First-principles data

TiTaSi4 in Amm2, point defect V_Ta^{0}, supercell size: 30 atoms, reference: pure elements by GGA-PBE (remark: doubtful: it includes the strain energy of another functional's geometry) -> formation energy 0.97 eV
In4Ga3As7 in Cm, neutral In vacancy (site 2 of 4), 42-atom cell, from the pure elements by MACE-MPA-0+D3(BJ) (machine-learned potential) -> formation energy 2.21 eV
KCl in Immm, neutral Cl vacancy, under -1% of biaxial strain in the (110) plane, 32-atom cell, Cl-rich by GGA-PBE -> formation energy 4.66 eV
HfTa2Nb3N6 in Pm, neutral Nb vacancy (site 1 of 3), 24-atom cell, from the pure elements by LDA (remark: doubtful: it includes the strain energy of another functional's geometry) -> formation energy 2.39 eV
ordered Ga0.5Al0.5P in R3m, point defect Ga_i^{0}, supercell size: 28 atoms, reference: pure elements by r²SCAN (remark: doubtful: it includes the strain energy of another functional's geometry) -> formation energy 3.91 eV
Nb2CN in Imm2, neutral C interstitial, 32-atom cell, from the pure elements by GGA-PBE -> formation energy 1.55 eV
LuScNi2Sb2 in R3m, point defect Sc_Lu^{0}, supercell size: 24 atoms, reference: pure elements by GGA-PBE (remark: doubtful: it includes the strain energy of another functional's geometry) -> formation energy -0.20 eV
InP, point defect V_P^{0}, In-rich environment, 32 atoms per supercell by GGA-PBE -> formation energy 2.18 eV
ordered Ge0.8125Si0.1875 in Cm, point defect V_Ge^{0} (site 12 of 13), Ge-rich environment, 32 atoms per supercell by PET-OMAD-S (machine-learned potential) -> formation energy 2.22 eV
ordered W0.5Mo0.5Se2 in P-6m2, point defect Se_W^{0}, supercell size: 24 atoms, reference: pure elements by TPSS (remark: doubtful: it includes the strain energy of another functional's geometry) -> formation energy 4.81 eV
Mg3Zn4S6Se in P1, neutral Zn vacancy (site 1 of 4), 28-atom cell, from the pure elements by GGA-PBEsol -> formation energy 4.37 eV
ordered InSe0.5S0.5 in P-6m2, point defect S_i^{0}, supercell size: 32 atoms, reference: pure elements by revPBE (remark: doubtful: it includes the strain energy of another functional's geometry) -> formation energy 0.52 eV